Relaxed structures from a DFT study of Ruddlesden-Popper Sr4Ti3O10 with 4 Ba for Sr in 2 formula units; lowest arrangement found, stress-free

They can include metastable forms, forms that only their symmetry keeps from distorting, and reference structures, such as a clean host or a free molecule. Many lattices were held, and may come from another functional. Learned potentials proposed many of the starting structures, and made any amorphous part.

A crystal, started in the Ruddlesden–Popper n = 3 structure (Ba2Sr2Ti3O10), loosely relaxed in PBEsol with the lattice free:
{"group": "Fmm2", "cell": {"a": 5.562, "b": 28.763, "c": 5.569}, "sites": [["Ba", "8c", 0, 0.2008, 0.4981], ["O", "8c", 0, 0.0672, 0.9874], ["O", "8c", 0, 0.2032, 0.9925], ["O", "8d", 0.2495, 0, 0.2397], ["O", "16e", 0.2493, 0.1339, 0.2414], ["Sr", "8c", 0, 0.0664, 0.5055], ["Ti", "4a", 0, 0, 0.0091], ["Ti", "8c", 0, 0.1353, 0.0044]]}

A crystal, started in the Ruddlesden–Popper n = 3 structure (Ba2Sr2Ti3O10), loosely relaxed in PBEsol with the lattice free:
{"group": "Pm", "cell": {"a": 5.582, "b": 5.577, "c": 14.469, "beta": 101.07}, "sites": [["Ba", "1a", 0.0812, 0, 0.1394], ["Ba", "1a", 0.8076, 0, 0.5934], ["Ba", "1a", 0.9432, 0, 0.8627], ["Ba", "1b", 0.5811, 0.5, 0.1393], ["O", "1a", 0.299, 0, 0.5843], ["O", "1a", 0.4351, 0, 0.8623], ["O", "1a", 0.5748, 0, 0.141], ["O", "1a", 0.7056, 0, 0.416], ["O", "1b", 0.074, 0.5, 0.1401], ["O", "1b", 0.2139, 0.5, 0.4218], ["O", "1b", 0.794, 0.5, 0.5846], ["O", "1b", 0.9321, 0.5, 0.8619], ["O", "2c", 0.1206, 0.255, 0.7233], ["O", "2c", 0.2537, 0.2529, 0.9994], ["O", "2c", 0.3948, 0.2521, 0.2835], ["O", "2c", 0.6122, 0.2526, 0.7238], ["O", "2c", 0.7494, 0.2505, 0.9992], ["O", "2c", 0.897, 0.2494, 0.2841], ["Sr", "1a", 0.2164, 0, 0.4055], ["Sr", "1b", 0.3137, 0.5, 0.5995], ["Sr", "1b", 0.4491, 0.5, 0.8639], ["Sr", "1b", 0.7144, 0.5, 0.4057], ["Ti", "1a", 0.377, 0, 0.7205], ["Ti", "1a", 0.5187, 0, 0.9988], ["Ti", "1a", 0.658, 0, 0.2825], ["Ti", "1b", 0.0207, 0.5, 0.0008], ["Ti", "1b", 0.1591, 0.5, 0.286], ["Ti", "1b", 0.8786, 0.5, 0.7216]]}

A crystal, started in the Ruddlesden–Popper n = 3 structure (Ba2Sr2Ti3O10), loosely relaxed in PBEsol with the lattice free:
{"group": "Cm", "cell": {"a": 5.577, "b": 5.572, "c": 14.537, "beta": 101.0}, "sites": [["Ba", "2a", 0.0697, 0.5, 0.1353], ["Ba", "2a", 0.299, 0, 0.5945], ["O", "2a", 0.0632, 0, 0.1373], ["O", "2a", 0.197, 0, 0.4136], ["O", "2a", 0.2903, 0.5, 0.5868], ["O", "2a", 0.4217, 0.5, 0.8621], ["O", "4b", 0.109, 0.2489, 0.7284], ["O", "4b", 0.2402, 0.2489, 0.9954], ["O", "4b", 0.3843, 0.2488, 0.2797], ["Sr", "2a", 0.2038, 0.5, 0.4011], ["Sr", "2a", 0.439, 0, 0.863], ["Ti", "2a", 0.0087, 0, 0.9962], ["Ti", "2a", 0.1462, 0, 0.2793], ["Ti", "2a", 0.3702, 0.5, 0.7241]]}

A crystal, started in the Ruddlesden–Popper n = 3 structure (Ba2Sr2Ti3O10), relaxed in PBEsol with the lattice free:
{"group": "Fmm2", "cell": {"a": 5.58, "b": 28.289, "c": 5.582}, "sites": [["Ba", "8c", 0, 0.0699, 0.5041], ["O", "8c", 0, 0.0704, 0.9978], ["O", "8c", 0, 0.2104, 0.996], ["O", "8d", 0.2486, 0, 0.2452], ["O", "16e", 0.2488, 0.1422, 0.248], ["Sr", "8c", 0, 0.2028, 0.5045], ["Ti", "4a", 0, 0, 0.0118], ["Ti", "8c", 0, 0.1427, 0.008]]}

A crystal, started in the Ruddlesden–Popper n = 3 structure (Ba2Sr2Ti3O10), relaxed in r2SCAN+rVV10 with the lattice free:
{"group": "Fmm2", "cell": {"a": 5.593, "b": 28.403, "c": 5.596}, "sites": [["Ba", "8c", 0, 0.07, 0.5039], ["O", "8c", 0, 0.0704, 0.9981], ["O", "8c", 0, 0.2102, 0.9968], ["O", "8d", 0.2481, 0, 0.2447], ["O", "16e", 0.2487, 0.1423, 0.2479], ["Sr", "8c", 0, 0.203, 0.5041], ["Ti", "4a", 0, 0, 0.0126], ["Ti", "8c", 0, 0.1427, 0.0079]]}

A crystal, started in the Ruddlesden–Popper n = 3 structure (Ba2Sr2Ti3O10), relaxed in LDA with the lattice free:
{"group": "I4/mmm", "cell": {"a": 3.906, "c": 28.058}, "sites": [["Ba", "4e", 0, 0, 0.43], ["O", "4c", 0, 0.5, 0], ["O", "4e", 0, 0, 0.0705], ["O", "4e", 0, 0, 0.2106], ["O", "8g", 0, 0.5, 0.1422], ["Sr", "4e", 0, 0, 0.2971], ["Ti", "2a", 0, 0, 0], ["Ti", "4e", 0, 0, 0.1428]]}
